DFT results

| compound | space group | system | expt. | method | remark | result |
|---|---|---|---|---|---|---|
| Sr2TiAlO6 | Fm-3m | - | - | LDA | - | cell volume per atom 11.0 Å³/atom |
| lithium niobate (LiNbO<sub>3</sub>) | P4mm | - | LiNbO3 (trigonal, R3c): band gap 4.2 eV (single crystal) | HSE06 | - | computed E<sub>g</sub> 3.48 eV |
| TiGeSi<sub>2</sub>O<sub>8</sub> | Immm | ε<sub>biax</sub> = -0.8% in the (001) plane | - | PBEsol | without LO-TO splitting | highest Γ-point phonon frequency 892 cm-1 |
| Al<sub>3</sub>Rh<sub>2</sub>Ta | P4/mmm | - | - | PET-MAD-S 1.6 (machine-learned potential) | - | Hill shear modulus 100.9 GPa; E<sub>VRH</sub> 252.5 GPa; c<sub>11</sub> 315.1 GPa; c<sub>12</sub> 95.43 GPa; c<sub>13</sub> 109.2 GPa; c<sub>33</sub> 269.6 GPa |
| K2Ca2BiAs | P4mm | +0.75% biaxial strain in the (001) plane | - | r²SCAN | - | a-axis lattice constant 5.280 Å; c 8.031 Å; ρ<sub>calc</sub> 3.279 g/cc; mean distance to the closest neighbouring atom 3.179 Å; shortest center-to-vertex distance in the Bi coordination polyhedron 3.185 Å; maximum first-shell Bi–neighbour separation r<sub>max</sub> 3.442 Å |
| InAl4Sb4As | Cm | - | - | HSE06 | - | formation energy from the elements -0.32 eV per atom |
| CsBaCl3 | P4/mbm | - | - | PBEsol+D3 | - | maximum zone-centre vibrational frequency of the computational cell 228.7 cm-1 |
| AlVNb<sub>6</sub> | Pm-3 | - | - | PBEsol | - | cell volume per atom 16.8 Å³/atom |
| CaKAs | P4/nmm | - | - | PBEsol | - | Hill shear modulus 10.96 GPa; E<sub>VRH</sub> 28.45 GPa; c<sub>11</sub> 47.99 GPa; c<sub>12</sub> 3.35 GPa; c<sub>13</sub> 17.62 GPa |
| Zr<sub>2</sub>N<sub>2</sub>Te | P6<sub>3</sub>/mmc | under 5 GPa pressure | - | r²SCAN-L | - | D(E) averaged from about 0.2 eV below to about 0.2 eV above E<sub>F</sub> 0.077 states/eV per atom |
| TiV2Co6Sn3 | Immm | at 8 GPa | - | PBEsol+DMFT | - | maximum dynamically screened moment of a d shell in the paramagnetic state 0.647 μB; instantaneous d-shell moment (maximum over sites) 1.944 μB; mass enhancement m*/m 1.997 |
| AlCo<sub>2</sub>Si<sub>2</sub> | P-3m1 | ε<sub>biax</sub> = +0.75% in the (10-10) plane | - | r²SCAN | - | c 4.618 Å; ρ<sub>calc</sub> 5.489 g/cc; mean distance to the closest neighbouring atom 2.281 Å; shortest center-to-vertex distance in the Si coordination polyhedron 2.261 Å; maximum first-shell Si–neighbour separation r<sub>max</sub> 2.773 Å; (10-10) out-of-plane strain -0.441 % |
| Zn2Cd2SeS3 | P1 | - | - | OFR2 | - | formation energy from the elements -0.70 eV per atom |
| Sc3O | P63/mcm | - | - | HSE12 | - | D(E) averaged from about 0.2 eV below to about 0.2 eV above E<sub>F</sub> 0.475 states/eV per atom |
| silver aluminum selenide (AgAlSe<sub>2</sub>) | P3m1 | under biaxial strain of -1.5% in the (0001) plane, other dimensions fixed | - | PBEsol | - | energy relative to the unstrained structure 4.742 meV per atom; average in-plane stress (σ<sub>xx</sub> + σ<sub>yy</sub>)/2 (tensile > 0) -2.463 GPa |
| Zn<sub>8</sub>Ni | I4/mmm | with the lattice vectors of NiAg<sub>8</sub> | - | r²SCAN | - | mean distance to the closest neighbouring atom 2.726 Å; average nearest-neighbor distance at the 12-coordinate Zn site 2.871 Å |